We ran SCAN on AgCaAsS4 in I-4 (ordered, space group I-4, 78% unlike pairs) (remark: doubtful: it includes the strain energy of another functional's geometry) and found that its energy measured from that of the I-4 ordering with an unlike-pair fraction of 100% is -20.12 meV atom⁻¹.
When RuSrO3 in Imma ((010)-plane biaxial strain: -1%) is calculated with DFT-r2SCAN, the calculated energy gap is 0.0 eV. Experimentally, unstrained RuSrO3 (Pnma) has a band gap of 0 eV (a metal, no gap).
We ran PET-OMat-S (machine-learned potential) on Ni4Pt7 in P-1 ((010)-plane biaxial strain: -1%) and found that its volume is 14 Å3/atom.
We ran DFT-PBEsol on Au2Ta2C in R-3m and found that its N(E) within ~0.2 eV of E_F is 0.510 states/eV per atom, its Voigt–Reuss–Hill shear modulus is 62.68 GPa, its Young's modulus E in the Hill approximation is 171.1 GPa, its elastic stiffness coefficient c11 is 267.8 GPa, its elastic stiffness coefficient c12 is 163.0 GPa and its elastic stiffness coefficient c13 is 180.6 GPa.